DFT results

* monoclinic Cd1 Hf1 O7 Si2 (C2, no. 5): MACE-MPA-0 (machine-learned potential) lowest optical phonon at the zone centre (negative if imaginary) 17.78 cm⁻¹
* EuGe2-type barium disilicide, [11-20]–[0001] shear strain: +1.5%: MACE-MPA-0 (machine-learned potential) lowest optical phonon at the zone centre (negative if imaginary) 126.5 cm⁻¹
* AuSiAs (F-43m): PBE lowest optical phonon at the zone centre (negative if imaginary) 130.3 cm⁻¹
* monoclinic C1 N3 Ta2 V2 (C2/m, no. 12): MACE-MPA-0 (machine-learned potential) lowest optical phonon at the zone centre (negative if imaginary) 99.80 cm⁻¹
* hexagonal CuScO₂ (copper scandium oxide) (P6₃/mmc, no. 194), at the lattice parameters of CuGaO₂: PBEsol lowest optical phonon at the zone centre (negative if imaginary) 13.05 cm⁻¹, mean electronic relative permittivity 6.719, long-wavelength refractive index (mean over directions) 2.592
* SnO (tin monoxide), isolated sheet: PET-OMAD-S (machine-learned potential) (remark: doubtful: it relaxed to a cell whose proportions differ from the given one's by over 8%) lowest optical phonon at the zone centre (negative if imaginary) 94.72 cm⁻¹
* tetragonal Ba2 Hf1 O6 Re1 (P4/mmm, no. 123): SevenNet-l3i5 (machine-learned potential) lowest optical phonon at the zone centre (negative if imaginary) 84.02 cm⁻¹
* Mg3Sb2 (P-3m1): PW91 lowest optical phonon at the zone centre (negative if imaginary) 69.85 cm⁻¹